Simulation summary

WZrC₂ in Pmm2 | DFT-r2SCAN | density ρ 10.44 g/cm³ | mean nearest-neighbour (NN) spacing 2.223 Å | unit cell dimension a 2.870 Å | lattice constant b 3.072 Å | c lattice constant 5.394 Å | mean distance between the zirconium site and the 6 closest atoms 2.373 Å
MgCdGe2O4 in P4mm, on the lattice of MgCdSn2O4 | rev-vdW-DF2 | mean nearest-neighbour (NN) spacing 2.100 Å | mean distance between the germanium site and the 4 closest atoms 2.142 Å
FeNi in R3̄m | DFT (LDA) | unit cell dimension a 2.430 Å | c lattice constant 12.07 Å | mean distance between the iron site and the 12 closest atoms 2.442 Å
Ir₃LaSi₂ in P6/mmm | rev-vdW-DF2 | density of states N(E) averaged over approximately EF ± 0.2 eV 0.238 states/eV per atom